[DFT (r2SCAN)] Th₂O₃F₂ (space group Cmmm): crystallographic density Dx = 8.49 g cm⁻³, cohesive energy Ec = 7.32 eV atom⁻¹